Simulation summary

When a surface Hf atom (bonded to 4 O and 2 F, and to Cl of the adsorbate; 1.0 Å below the adsorbate-free surface's top heavy atom) beside intact adsorbed SiMe3Cl on fluorinated monoclinic HfO₂(001) surface with 7.6 bridging F atoms per nm² (surface coverage 0.95 nm⁻²) is calculated with r²SCAN ΔSCF on r²SCAN+rVV10 geometries (remark: its lab check passed, but had no case like this; one of several forms of this termination; the surface is metastable, as it has a lower form; its calibration, in a metal, may not carry over; at best metastable, as a reacted form is lower; less sure for a transition metal in a compound), the core-level Hf 4f7/2 binding energy (from the vacuum level of the adsorbate-free surface, calibrated to one measured line) is 22.68 eV.